Simulation summary

compound, symmetry, system, functional, atomic volume [Å³/atom]
GeN4Si2, "P6_3/m, hexagonal", -, r²SCAN, 11.0
Sr2YCoO5, Pnma, -, r²SCAN+U, 13.7
NiInO3, Cmcm, -, r²SCAN+U, 11.2
Sr2TaP2, P42/mnm, -, r²SCAN, 27.0
BaO5RuSn, "Pbam, orthorhombic", -, r²SCAN, 14.8
AgCdGaTe3, Cm, -, r²SCAN+rVV10, 31.7
Co9NbTa2, "P-3m1, trigonal", -, r²SCAN, 11.9
ScNiAl2, Cmcm, -, r²SCAN, 15.7
Al5Au2Mg3, "P2_1/m, monoclinic", -, r²SCAN, 18.4
AlCr2SnTi4, "P-4m2, tetragonal", -, GGA-PBEsol, 15.6
MnMoSb2, "P-3m1, trigonal", -, r²SCAN+rVV10, 22.5
As2CrSnSr, "R-3m, rhombohedral", -, r²SCAN+rVV10, 25.2
CN3P, "P6_3/mmc, hexagonal", -, r²SCAN+rVV10, 12.8
Li2NiSi2, P-3m1, -, GGA-PBEsol, 14.1
NiS5Sb2Zn, "P2_1/c, monoclinic", -, r²SCAN+rVV10, 21.6
BaO6SrTaY, "Pc, monoclinic", -, r²SCAN, 14.6
CuLa3O5, "P2_1/m, monoclinic", ISPIN = 1, r²SCAN, 17.5
AlBFe, "Pmma, orthorhombic", -, r²SCAN, 9.7
CsK4P2Rb, "R-3m, rhombohedral", -, LAK, 32.1
IrMnO3, "R-3, rhombohedral", -, r²SCAN+U, 11.1
AlGaMnSeTe3, "Pmn2_1, orthorhombic", -, r²SCAN+rVV10, 29.4
CuLiTe, "F-43m, cubic", -, HSEsol, 18.5
O10Sb2Zr3, "P-1, triclinic", -, r²SCAN, 12.5
IrBeAl, I4mm, -, r²SCAN, 11.9
VCoPd5Te2, I4mm, -, r²SCAN, 17.8
B2La3, "Pm, monoclinic", -, r²SCAN, 26.4
Ga5BiP4, Pm, -, r²SCAN+rVV10, 21.9
Ti3CrC, C2, -, r²SCAN, 14.1
IrMn2O6, "P2_1/c, monoclinic", -, r²SCAN+U, 9.9
NiPo, "P4/nmm, tetragonal", -, r²SCAN+rVV10, 22.5
N2OSr4, "Fd-3m, cubic", -, r²SCAN, 22.4
Fe4AlGeSi4, Pmma, no spin, r²SCAN, 11.9